First-principles data

β-quartz silicon(IV) oxide, -3% biaxial strain in the (10-10) plane / PBE (remark: doubtful) / hole mass (harmonic mean over directions): 2.566 m_e